Calculations on interstitial Mo in 4H-SiC in P63mc (4H polytype, charge +3, spin 3/2, about C3v symmetry, nucleus: Mo with 6 C at 2.11 to 2.32 Å and 6 Si at 2.27 to 2.56 Å, part of the defect and with the most spin) with HSE06 (remark: transition-metal guests' couplings missed their lab check; the ground state is unsure; the orbital term is left out, and may be large) yield a ⁹⁵Mo principal hyperfine coupling constant of smallest magnitude of 46.5 MHz, an intermediate-magnitude principal value of the ⁹⁵Mo hyperfine tensor of 51.8 MHz, a largest-magnitude principal value of the ⁹⁵Mo hyperfine tensor of 51.8 MHz and a core contribution to the Fermi contact term of ⁹⁵Mo of 10.3 MHz.